Calculated properties

silicon (Si) (#227), cleavage along a (111) plane decorated with Cu interstitials, 1.95 Cu atoms/nm² (1 per 4 primitive surface cells), charge-neutral supercell, cleaved between atomic layers 2.36 Å apart / PBEsol on rescaled r²SCAN geometries (remark: not checked against measurements; may be of another magnetic state; may depend on the slab's thickness; less certain, as the guest may lift the face's reconstruction) / change in relaxed work of separation per Cu atom (bulk-to-surface segregation energy, negative if embrittling): -0.61 eV / relative change in relaxed W_sep vs. the pure crystal: -6.7 % / relaxed W_sep (total for the two surfaces): 2.64 J/m^2